[rev-vdW-DF2] Nb on Mo's site beside O on Se's site in free-standing monolayer 2H-MoSe2 (remark: such values missed their lab check): (+1/0) thermodynamic transition level above the valence band edge = -0.28 eV, (+1/0) thermodynamic transition level below the conduction band edge = 1.77 eV, Fermi-level position of the +1/0 charge-state transition, with the vacuum level as zero = -5.81 eV, (0/−1) thermodynamic transition level above the valence band edge = 0.44 eV, (0/−1) thermodynamic transition level below the conduction band edge = 1.05 eV, Fermi-level position of the 0/-1 charge-state transition, with the vacuum level as zero = -5.09 eV
[r2SCAN meta-GGA] alpha-Al2O3 in R-3c, C on O's site next to Mg on Al's site, in its lowest form at each charge (remark: not checked against measurements): (0/−1) thermodynamic transition level above the valence band edge = 2.46 eV, pressure derivative of the (0/-1) level position above the valence-band maximum = 3 meV/GPa, pressure derivative of the (0/-1) level depth below the conduction-band minimum = 46 meV/GPa
[G₀W₀@r²SCAN + r²SCAN relaxation energies] LiNbO3-type lithium tantalate, Pb replacing Ta (PbTa) (remark: spin-orbit coupling matters here, and is left out; a charge may not be stable; the host's gap is unsure; not converged with the cell's size; not checked against measurements): (−1/−3) thermodynamic transition level above the valence band edge = 3.85 eV
[DD-r²SCAN] monoclinic zirconia in P21/c, Pb replacing Zr (PbZr), net spin 0 μB at charge 0 and 1 μB at charge -1 (remark: one charge is never the lowest (negative U)): (0/−1) thermodynamic transition level above the valence band edge = 3.63 eV, (0/−1) thermodynamic transition level below the conduction band edge = 2.38 eV